PBEsol ΔSCF on r²SCAN+rVV10 geometries run on hydroxylated monoclinic ZrO2(-111), with 4.5 bridging OH per nm², surface Zr atom (bonded to 6 O, and to Cl of the adsorbate; 1.5 Å below the adsorbate-free surface's top heavy atom) beside intact adsorbed AlMe2Cl, coverage 0.75 per nm² (remark: its lab check passed, but had no case like this; partly dissociated, with a bond stretched by over 18%; its calibration, in a metal, may not carry over; a bond of the surface opens; less sure for a transition metal in a compound) finished: BE(Zr 3d5/2) relative to E_vac of the surface prior to adsorption (single-line experimental calibration) = 185.91 eV